Computed values

1. MnRhSb (space group F-43m), (110) surface, 6.4 Å film: WC magnetic moment 1.38 μB per atom
2. Ba₂Sr₂PBr₅ (space group No. 71): optB88-vdW (remark: doubtful: it includes the strain energy of another functional's geometry) formation energy -2.45 eV per atom
3. TiNbMo₆ (space group No. 38), neutral Mo vacancy (site 1 of 4), 32-atom cell, from the pure elements: r2SCAN+SOC (remark: doubtful: it includes the strain energy of another functional's geometry) formation energy 4.44 eV
4. WMoSe₂Te₂ (space group No. 12), two-dimensional crystal, 2 layers: r2SCAN+D3(BJ) ionization energy 4.30 eV
5. rorisite (CaFCl), neutral F vacancy, under +1.2% of biaxial strain in the (001) plane, 24-atom cell: DFT (PBEsol) net spin moment of the cell 1 μB, largest spin moment on one atom 0.045 μB
6. Zr₂Pt₃PdSi₄ (space group No. 115), neutral Si self-interstitial, 40-atom cell, from the pure elements: vdW-DF3-opt2 (remark: doubtful: it includes the strain energy of another functional's geometry) formation energy 3.04 eV
7. ScCoTiSi₂ (space group No. 12), Fe substitutional on Co, 1 in 6: DFT (r2SCAN) substitution energy 0.60 eV
8. CaLaPd4Ga2 (space group P-6m2): PET-OMAD-S (machine-learned potential) shear modulus (Hill average) 25.62 GPa, Young's modulus (Hill average) 68.96 GPa, elastic constant C11 134.3 GPa, elastic constant C12 74.77 GPa, elastic constant C13 48.09 GPa, elastic constant C33 87.84 GPa
9. Sc₃Zn₄Al₂(001) (space group No. 12), 21.8 Å film: HSE03 work function 3.78 eV
10. Hf₂Ni₄ZnGa (space group No. 164): DFT (PBEsol) (remark: without LO-TO splitting) highest zone-center phonon 263 cm⁻¹
11. Ba₂SrMg(110) (space group No. 123), 18.3 Å film: MS0 (remark: doubtful: it includes the strain energy of another functional's geometry) surface energy 0.36 J/m²
12. Ga2GeS (space group I-42d): DFT (PBEsol) (remark: without LO-TO splitting) highest zone-center phonon 295 cm⁻¹